At the RPBE + transition-state theory with r2SCAN vibrations level, orthorhombic NiSi (nickel monosilicide) (Pnma) (0.2 atomic percent excess nickel) (remark: the same calculation in r2SCAN missed its lab check on diffusion in compounds; a lower path may exist) shows a Arrhenius activation energy at 300 °C of the net-transport (not tracer) diffusivity of whole formula units (along b) of 1.27 eV, a log10 of the net-transport (not tracer) diffusivity of whole formula units in cm²/s at 100 °C (along b) of -22.7, a log10 of the net-transport (not tracer) diffusivity of whole formula units in cm²/s at 300 °C (along b) of -16.5 and a log10 of the net-transport (not tracer) diffusivity of whole formula units in cm²/s at 400 °C (along b) of -14.8.
At the rev-vdW-DF2 level, the Si_Mo defect 5.2 Å below the Mo(111) surface (remark: this method missed its lab check on pure metals) shows a substitution energy (Si taken from solid Si, Mo returned to solid Mo) of -0.09 eV.
According to transition-state theory on CCSD(T)//PBE0-D3(BJ), the gas-phase reaction Li(NEt2) → LiH + EtN=CHMe (remark: not checked against measurements; the saddle lies below the separated products) has a log10 of the high-pressure rate constant in s⁻¹ (200 °C) of 2.4, a log10 of the high-pressure rate constant in s⁻¹ (300 °C) of 5.2 and a log10 of the high-pressure rate constant in s⁻¹ (400 °C) of 6.6.
According to ωB97M-V/SMD//B3LYP-D4, HO<sub>2</sub>⁻-mediated Si–H bond oxidation of the Si model cluster SiH(SiH<sub>3</sub>)<sub>2</sub>–H in water (1 further explicit water, etchant at 1 mol/L, multistep oxidation) (remark: this method missed its lab check; probably too high, as this functional overestimates saddles with a long O-O bond; with so few waters the separated reactants lie too high, so the etchant seems too reactive) has a Gibbs energy of the second transition state relative to the separated reactants (H-O forms, Si-H breaks and O-O breaks, 25 °C) of 72.4 kJ/mol.